First-principles data

Task: estimate the GGA-PBEsol result for the tetragonal Mg₃Pd₄Ta(110) surface (P4/mmm) (10.3 Å film).
Answer: surface energy γ 1.56 J/m^2